[optB88-vdW//rev-vdW-DF2] CHCHC* → CHC* + CH* reaction on nickel-terminated δ-Ni2Si(100) (axes b < a < c) (remark: not checked against measurements): reaction energy (each species adsorbed separately) = 1.05 eV
[r²SCAN] amorphous phase of In-Ga-Zn-O with 1:1:4 cation stoichiometry, O atom (bonded to 1 Ga and 3 Zn at 1.82 to 2.44 Å), defect-free, quenched sample 2 (remark: such values missed their lab check; a learned potential made the glass): quadrupole coupling C_Q of ¹⁷O = 2.21 MHz, field-gradient asymmetry η = 0.69
[r2SCAN on r2SCAN+rVV10 geometries] slab model of the cubic ZrO2 (111) surface (Fm-3m, free-standing, 5 cation layers), at -3% biaxial strain, bare, held to its symmetry (remark: not checked against measurements; keeps its phase only while its symmetry is held): surface energy (mean of both faces, relative to the equally strained crystal) = 0.75 J/m2, energy relative to the bulk monoclinic (P21/c) phase without strain = 433.3 meV per cation, magnitude of the difference between its faces' vacuum levels = 0.00 eV
[transition-state theory on r2SCAN+rVV10] hydrogenated amorphous silicon carbonitride (SiCN:H) with 21% H (modelled as Si46N32C26H28), reaction Si-C + HF → Si-F + H-C of one molecule with one Si-C bond, at one 1.91 Å bond picked for a low product, with the attacked Si bonded to 2 N and 2 C, and the leaving C to 1 H and 3 Si at angles of 84°, 114° and 122° to the bond (remark: not checked against measurements; the glass is a bond-switching model; no tunnelling or back reaction): log10 of the prefactor in s⁻¹ (including the zero-point term, 25 °C) = 13.9, log10 of the prefactor in s⁻¹ (including the zero-point term, 400 °C) = 13.2, log10 of the prefactor in s⁻¹ (including the zero-point term, 900 °C) = 13.0
[scalar-relativistic r2SCAN] Ne + Tl system (two neutral atoms in free space), lowest electronic state found, the interaction energy over the bare nuclei's repulsion (remark: not checked against measurements): screening function (0.6 Å apart) = 0.0360, screening function (0.7 Å apart) = 0.0247, screening function (0.8 Å apart) = 0.0174
[r2SCAN ΔSCF on r2SCAN+rVV10 geometries] bare h-La2O3(0001), surface O atom (bonded to 4 La; 0.8 Å below the adsorbate-free surface's top heavy atom; one of 3 alike) beside the adsorbed product of the step HfCl4 → HfCl3* + Cl*, coverage 0.83 per nm² (remark: its lab check passed, but had no case like this; the product may have lower forms; a little less sure, as it converged slowly): core-level O 1s binding energy (from the vacuum level of the adsorbate-free surface, calibrated to one measured line) = 533.06 eV
[HSE06 on r2SCAN geometries (VASP)] Si [Fd-3m], interstitial H at the intrinsic stacking fault on (111), charge +1 (remark: not checked against measurements): segregation energy (on the lowest site in the fault, negative if bound) = -0.033 eV
[ωB97M-V//ωB97X-D3(BJ)] the gas-phase protolysis WF6 + (CH3)3CNH2 → W((CH3)3CNH)F5 + HF (remark: this method missed its lab check on transition metals' reaction enthalpies): reaction enthalpy at 298 K = 33.2 kJ/mol, Gibbs energy of reaction at 100 °C and 1 bar = 38.4 kJ/mol, Gibbs energy of reaction at 200 °C and 1 bar = 40.5 kJ/mol, Gibbs energy of reaction at 300 °C and 1 bar = 42.5 kJ/mol, Gibbs energy of reaction at 400 °C and 1 bar = 44.5 kJ/mol
[rev-vdW-DF2] AlHCl(a) → AlCl(a) + H(a) on the Co(0001) facet (remark: the saddle is mainly another motion than the bond's breaking): Al-H distance in the transition state (breaking bond) = 1.61 Å, magnitude of the transition state's imaginary frequency (rigid slab) = 89 cm-1, net Bader charge on the adsorbate in the transition state = 0.50 e, zero-point correction to the forward barrier = -0.02 eV
[r2SCAN+rVV10] amorphous SiO2, reaction Si-O + HBr → Si-Br + H-O of one molecule with one Si-O bond, at one 1.64 Å bond picked for a low transition state, with the attacked Si bonded to 4 O, and the leaving O to 2 Si at an angle of 128° to the bond, with the molecule beside it, before it reacts (remark: a learned potential made the glass): distance from the attacked Si to the leaving O = 1.64 Å, distance from the attacked Si to the molecule's Br = 3.67 Å, distance from the molecule's Br to the transferred H = 1.43 Å, distance from the leaving O to the transferred H = 3.03 Å
[r2SCAN+rVV10] 180° domain boundary on (21-30) in wurtzite BeO, an IDB* with a kink every 2½ cells, whose step moves those kinks, at +2% biaxial strain across the polar axis (remark: not checked against measurements; small changes of the gap are unreliable): calculated band gap (of a single domain, on the supercell's k-mesh) = 8.10 eV, calculated band gap (with the walls, on the supercell's k-mesh) = 8.01 eV, valence band edge relative to a single domain's = 0.06 eV, conduction band edge relative to a single domain's = -0.03 eV
[rev-vdW-DF2] Langmuir–Hinshelwood reaction of Ta(CH3O)2N* with H* yielding Ta(CH3O)N* and CH3OH* on N-terminated epsilon-TaN(10-11) (remark: this method puts whole depositions too far uphill): reaction energy (each species adsorbed separately) = 1.95 eV
[r2SCAN+rVV10] 3R-molybdenum disulfide, S-site Sn (Sn_S), on the 3a site with 3 Mo neighbours at a mean 2.40 Å: Bader charge of the Sn atom (defect charge -1) = 0.47 e, Bader charge of the Sn atom (defect charge -2) = 0.39 e
[binary-encounter-Bethe (BEB) theory on Hartree-Fock orbitals with an ωB97M-V threshold] gaseous RuH(CO)2, name: dicarbonylhydridoruthenium (remark: not checked against measurements; Hartree-Fock's electronic state may differ from DFT's): peak total electron-impact ionization cross section = 11.5 Å², electron energy at the peak of the ionization cross section = 84 eV
[PBE0-D3(BJ)//ωB97X-D3(BJ)] the gas-phase dissociative ionization e⁻ + BMe2(NH3) → BMe2 + NH3⁺ + 2 e⁻ (remark: not checked against measurements): thermochemical threshold energy at 0 K = 10.91 eV
[r2SCAN+rVV10] monoclinic (P21/c) HfO2, clamped to the polar phase's (101) plane at 0% biaxial strain, in its own lowest orientation (remark: not checked against measurements; the monoclinic phase is strongly distorted): calculated band gap = 5.26 eV